{"formula": "hydroxylated m-ZrO2(-111), bridging OH coverage 4.5 nm⁻²", "case": "reaction O-[C3H9Si]* + HfCl4 → O-HfCl3* + [C3H9Si]Cl at a full inhibitor layer of (dimethylamino)trimethylsilane (bound by SiMe3(NMe2) + H* → SiC3H9* + C2H7N; 3.0 per nm²), supercell area 1.33 nm², p_gas = 10 Pa", "xc": "transition-state theory on optB88-vdW//r2SCAN+rVV10", "remark": "not checked against measurements; from a constrained structure, not a true saddle; the top may be a constrained point on the way into the layer; with estimated vibrations", "activation energy of the reaction from the adsorbed state, from the local Arrhenius slope at 250 °C [eV]": 0.99, "log10 of the forward rate constant from the adsorbed state (s⁻¹) at 250 °C": 3.1, "log10 of the backward rate constant (s⁻¹) at 250 °C": 3.4, "log10 γ (γ = reaction probability per collision) at 250 °C": -10.0}
{"formula": "W (110), bare", "case": "reaction AlMe2(OiPr) → AlC4H10O* + CH3* (AlMe2(OiPr) = isopropoxodimethylaluminium) at a full inhibitor layer of (dimethylamino)trimethylsilane (bound by SiMe3(NMe2) → SiC5H14N* + ½ H2; 2.0 per nm²), less one molecule per cell,, supercell area 1.48 nm², p_gas = 10 Pa", "xc": "transition-state theory on rev-vdW-DF2//r2SCAN+rVV10", "remark": "not checked against measurements; from a constrained structure, not a true saddle; with estimated vibrations", "activation energy of the reaction from the adsorbed state, from the local Arrhenius slope at 250 °C [eV]": 0.14, "log10 of the forward rate constant from the adsorbed state (s⁻¹) at 250 °C": 11.7, "log10 of the backward rate constant (s⁻¹) at 250 °C": 11.0, "log10 of the one-way (forward) rate per site in s⁻¹ at 250 °C, with no reverse reaction": 4.3}